DFT results

Formula & Space group & Case & Method & Remark & Result \\
\hline
OsSi2 (osmium disilicide) & Cmce, no. 64 & substitutional manganese impurity at the osmium site (MnOs) (site 2 of 2), 1 in 8 & r2SCAN+rVV10 & - & total spin magnetic moment of the cell 1 Bohr magnetons; maximum spin magnetic moment on a single atom 1.365 Bohr magnetons \\
ordered Al0.5Ga1.5Se3 & Cm, no. 8 & - & PET-MAD-S 1.6 (machine-learned potential) & - & formation energy from the elements -0.8 eV atom⁻¹ \\
CsLiHgTe2 & I-4m2 & Mn substituting for Li, 1 in 5 & r2SCAN meta-GGA & - & energy of substitution 1.8 eV \\
ordered In0.5Al0.5S & Pnma, no. 62 & - & r2SCAN+rVV10 & - & formation energy from the elements -0.9 eV atom⁻¹ \\
Mg3Ru2Ga3 & P-62m & - & WC & - & D(E) averaged from about 0.4 eV below to about 0.4 eV above EF 0.484 states/eV per atom \\
Fe2GeO5 & Cmcm, no. 63 & (0 0 1) facet, 4.7 Å film & r2SCAN meta-GGA & - & average nearest-neighbor distance 1.827 Å; separation of the film's two opposite outermost atomic planes 2.738 Å; closest atom–atom distance 1.759 Å \\
Rh2ZnIn5 & P42/m & (001) surface, 10.7 Å film & r2SCAN meta-GGA & - & average nearest-neighbor distance 2.618 Å; separation of the film's two opposite outermost atomic planes 10.53 Å; closest atom–atom distance 2.568 Å \\
Nb2Mo8CuPtAl4 & Cm & - & r2SCAN+D3(BJ) & - & formation energy from the elements -0.2 eV atom⁻¹ \\
Cs2ScCl5 & P4/mmm & Hf substituting for Sc, 1 in 4 & DFT-LDA & - & total spin magnetic moment of the cell 0.998 Bohr magnetons; maximum spin magnetic moment on a single atom 0.292 Bohr magnetons \\
Cu2InAlS4 & Fmm2 & - & DFT (PBEsol) & - & average volume per atom 19 Å3/atom \\
In3Se4 & R-3m, no. 166 & - & v2-sregTM & - & D(E) averaged from about 0.4 eV below to about 0.4 eV above EF 0.203 states/eV per atom \\
Sr4CuPd3 & Pm, no. 6 & - & DFT (PBEsol) & - & crystallographic density Dx 4.793 g/cm³; average nearest-neighbor distance 2.810 Å; lattice constant a 7.642 Å; unit-cell parameter b 4.388 Å; c 7.993 Å; lattice parameter β (conventional cell) 108.6 deg \\
Sr8PtBi5 & I-4, no. 82 & neutral bismuth-site vacancy (VBi) (site 2 of 2), 28-atom cell & r2SCAN+D3(BJ) & - & D(E) averaged from about 0.4 eV below to about 0.4 eV above EF 0.170 states/eV per atom \\
HfPtZn & P-62m, no. 189 & substitutional vanadium impurity at the hafnium site, 16.7% V & PBEsol+DMFT & - & largest persistent d-electron local moment in the paramagnet 2.511 Bohr magnetons; largest instantaneous d-electron local moment 2.946 Bohr magnetons \\
CdIn4Sb4S & R3m, no. 160 & (11-20) facet, 9.1 Å film & r2SCAN meta-GGA & - & ionization potential (IP) 5.0 eV \\
RhF3 (rhodium trifluoride) & Fd-3m, no. 227 & neutral fluorine-site vacancy (VF), 32-atom cell & BEEF-vdW & - & total spin magnetic moment of the cell 1 Bohr magnetons; maximum spin magnetic moment on a single atom 0.353 Bohr magnetons \\
ordered MgS0.2Te0.8 & I-4m2, no. 119 & (1 0 0) facet, 6.7 Å film & HSE06 hybrid DFT & doubtful: the cells may differ in a second way, such as a distortion that only some of them made, so their differences needn't come from the stated change & ionization potential (IP) 6.0 eV \\
LaNb2Al4 & I4/mmm, no. 139 & - & PET-MAD-S 1.6 (machine-learned potential) & - & elastic stiffness coefficient c44 49.21 GPa; polycrystalline Poisson's ratio ν (Hill average) 0.257; longitudinal sound speed in the polycrystalline material 5.653 km/s; polycrystalline transverse sound velocity 3.234 km/s; ΘD (elastic) 399.1 K \\
In2Cu2Sn & C2/c & - & HSEsol & - & D(E) averaged from about 0.2 eV below to about 0.2 eV above EF 0.288 states/eV per atom \\
ordered Mg0.5Cd0.5I2 & P2/m, no. 10 & freestanding sheet, 1 layer & rev-vdW-DF2 & - & formation energy from the elements -1.1 eV atom⁻¹ \\
MgAg2Cu & Fm-3m, no. 225 & (1 1 0) facet, 8.9 Å film & SOGGA & doubtful: it includes the strain energy of another functional's geometry & surface energy σ 1.2 J/m2 \\
K2NaIrH6 & Fm-3m, no. 225 & (1 1 0) facet, 8.5 Å film & HISS & - & computed bandgap energy 3.5 eV \\
Ba2Sr2Cu & P4/mmm, no. 123 & - & r2SCAN meta-GGA & - & formation energy from the elements 0.0 eV atom⁻¹ \\
ordered Hf0.2Zr0.8Zn & P4/mmm, no. 123 & (1 1 0) facet, 7.0 Å film & r2SCAN meta-GGA & - & average nearest-neighbor distance 2.834 Å; separation of the film's two opposite outermost atomic planes 4.783 Å; closest atom–atom distance 2.772 Å \\
Sr2SiO4 (strontium orthosilicate) & Fddd, no. 70 & - & HISS & doubtful & hole effective mass (harmonic mean over directions) 2.073 m0 \\
Hf3GaN2 & P63/mmc & neutral B interstitial, 48-atom cell & HSE06 hybrid DFT & - & D(E) averaged from about 0.4 eV below to about 0.4 eV above EF 0.222 states/eV per atom \\
TlSe-type In0.5Ga0.5Se & - & (1 0 0) facet, 4.1 Å film & HISS & - & computed Eg^dir 0.517 eV \\
Pb2AuI7 & P-1, no. 2 & (1 0 0) facet, 4.3 Å film & r2SCAN meta-GGA & - & computed Eg^dir 1.060 eV \\
Ni2MnGa & I4/mmm, no. 139 & (1 0 0) facet, 3.7 Å film & DFT-LDA & - & work function Φ 4.6 eV \\
In5PAs2Sb2 & I-4m2, no. 119 & - & DFT (PBEsol) & - & GH 23.74 GPa; Hill-averaged Young's modulus 61.79 GPa; elastic stiffness coefficient c11 88.64 GPa; elastic stiffness coefficient c12 27.36 GPa; elastic stiffness coefficient c13 41.42 GPa; elastic stiffness coefficient c33 69.88 GPa \\
NbPtCu4 & F-43m, no. 216 & substitutional gold impurity at the copper site (AuCu), 1 in 16 & r2SCAN meta-GGA & - & lattice constant a 6.810 Å; mean dopant–neighbour distance over the 6 closest atoms 2.487 Å; volume change per atom 2.420 % \\
Hg2SiS4 & I-42m, no. 121 & (1 0 0) facet, 8.7 Å film & rMS-RPBEl & doubtful: it includes the strain energy of another functional's geometry & surface energy σ 0.0 J/m2 \\